DFT results

compound & case & method & remark & average energy of the next-to-lowest majority-spin Zr d band within the conduction band, from the valence band edge [eV] & bottom of the second-lowest majority-spin Zr d level in the conduction band above the valence band edge [eV] & top of the next-to-lowest majority-spin-channel Zr d band inside the conduction band, referenced to the VBM [eV] & fractional occupancy of the second-lowest Zr d-derived level in the conduction band, majority spin [%] & Zr weight of the second-lowest majority-spin Zr d level in the CB [%] \\
\hline
bulk GaN (P63mc) in which zirconium occupies 6.25% of the gallium positions (impurity density 2.7×10²¹ cm⁻³) & non-SOC calculation, ordered array of neutral impurities, host at its undoped r2SCAN lattice constants & r2SCAN meta-GGA & not checked against measurements; dopant states pin the Fermi level, so the carrier count is an estimate & 4.43 & 4.40 & 4.48 & 0.0 & 60 \\